DFT results

dipotassium hexafluoronickelate (No. 225) / r2SCAN+rVV10 / density: 3.33 g/cm³ / cohesive energy: 3.87 eV/atom
GeK2Se4Ti (No. 121) / r2SCAN+rVV10 / density: 3.87 g/cm³ / cohesive energy: 3.82 eV/atom
IrLiO3 (No. 161) / r²SCAN / density: 8.55 g/cm³ / energy above competing phases: 23 meV/atom / cohesive energy: 4.70 eV/atom / states at Fermi level: 0.57 per eV per atom
InRbS6Si2 (No. 140) / r²SCAN / density: 2.51 g/cm³ / energy above competing phases: 26 meV/atom / cohesive energy: 3.95 eV/atom